a HfTi$_2$N$_3$(1 1 0) slab (I4/mmm) (4.3 Å film) was studied in DFT-r2SCAN, where its WF equals 2.41 eV.
Within DFT-PBEsol, the (10-10) surface of Lu4IrCuZn2 (R-3m) (5.5 Å film) is found to have a WF of 3.44 eV.
Within DFT-PBEsol, a NiPt(11$\bar{2}$0) slab (R$\bar{3}$m) (8.0 Å film) is found to have a WF of 5.08 eV.
a MnCo(11$\bar{2}$0) slab (P$\bar{6}$m2) (4.9 Å film) was studied in DFT-PBEsol (remark: doubtful), where its WF equals 4.55 eV.
Within DFT-r2SCAN, an ordered NbAs$_{0.75}$P$_{0.25}$(0 1 0) slab (Cm) (6.8 Å film) (remark: doubtful) is found to have a WF of 4.00 eV.
a NaCl-type SnAs(0 0 1) slab (14.3 Å film) was studied in DFT-PBE, where its WF equals 4.20 eV.
A 2D slab of 1T-CrTe$_2$ (4 layers) was studied in DFT (LDA), where its WF equals 5.37 eV.
Within DFT-PBEsol, a RuO$_2$(0 0 1) slab (P4$_2$/mnm) (15.5 Å film) is found to have a WF of 4.41 eV. In experiments on RuO2 (P42/mnm), the work function is 4.95 eV (uniformly oxidised above 600 C).
Within DFT (LDA), a 2D slab of C (remark: doubtful) is found to have a WF of 4.55 eV.
Within DFT (LDA), a 2D slab of NbSeTe (P6$_3$mc) (1 layer) (remark: doubtful) is found to have a WF of 5.29 eV.
a HfVN$_2$(11$\bar{2}$0) slab (P$\bar{6}$m2) (7.1 Å film) was studied in DFT (LDA), where its WF equals 2.83 eV.
Within DFT-PBE, a Mo$_3$CrN$_4$(11$\bar{2}$0) slab (P$\bar{6}$m2) (5.6 Å film) (remark: doubtful) is found to have a WF of 4.22 eV.
Within DFT-PBEsol, a LuYOsAg(1 1 0) slab (F$\bar{4}$3m) (4.8 Å film) is found to have a WF of 3.29 eV.
Within PBE+D3(BJ), a B$_3$N$_2$P(0 1 0) slab (Cm) (8.0 Å film) is found to have a WF of 5.49 eV.
Within DFT-PBE, a TiAlAs(0 1 0) slab (Fdd2) (6.7 Å film) is found to have a WF of 3.93 eV.
In substituting for Sn in a sheet of SnSb2Te4 (1 in 4) was studied in DFT-r2SCAN, where its WF equals 4.66 eV.
Within DFT-PBE, the (001) surface of TiAl2 (I41/amd) (12.2 Å film) is found to have a WF of 4.25 eV.
Within PBE+D3(BJ), a 2D slab of 1T-TiSe$_2$ (2 layers) is found to have a WF of 5.34 eV.
Within DFT-PBEsol, the (10-10) surface of Hf2S (P63/mmc) (5.8 Å film) is found to have a WF of 4.01 eV.
Antimony-site tin (Sn$_\text{Sb}$) (site 1 of 3) in a sheet of BiSb$_3$Se$_6$ (1 in 6) was studied in rev-vdW-DF2 (remark: doubtful), where its WF equals 5.41 eV.
a Fe$_3$Ni$_2$(1 1 0) slab (I4/mmm) (3.5 Å film) was studied in DFT-PBEsol, where its WF equals 4.26 eV.
Within DFT-PBE, a HfPtSi(0 1 0) slab (Pnma) (3.9 Å film) is found to have a WF of 4.50 eV.
a B1 ZrN(1 1 0) slab (8.0 Å film) was studied in DFT-PBEsol, where its WF equals 2.97 eV. In the lab, ZrN (Fm-3m) shows a work function of 3.9 eV.
a W$_3$GeSi$_5$(1 0 0) slab (Fmm2) (4.6 Å film) was studied in DFT-PBEsol, where its WF equals 4.64 eV.
a hexagonal FeGe(10$\bar{1}$0) slab (11.3 Å film) was studied in DFT-PBEsol, where its WF equals 4.60 eV.
Within DFT-PBE, the (100) surface of Cu2ZnPbS4 (I-4) (8.3 Å film) is found to have a WF of 4.57 eV.
Within DFT-PBEsol, a TaTiC$_2$(1 1 0) slab (P4/mmm) (6.6 Å film) is found to have a WF of 3.80 eV.
Within vdW-DF-C09, the (110) surface of Hf3TiC2N2 (P4mm) (11.4 Å film) is found to have a WF of 3.03 eV.
a CoNiAl$_2$(0 0 1) slab (P2$_1$) (4.6 Å film) was studied in DFT-r2SCAN, where its WF equals 4.69 eV.
Within DFT-PBE, a FeNiTe$_2$(11$\bar{2}$0) slab (P$\bar{3}$m1) (3.9 Å film) (remark: doubtful) is found to have a WF of 4.16 eV.
The (11-20) surface of TaVC (P3m1) (7.5 Å film) was studied in DFT-PBE, where its WF equals 3.56 eV.
Within DFT-PBEsol, a CsCl-type RhAl(1 1 0) slab (8.5 Å film) is found to have a WF of 4.91 eV.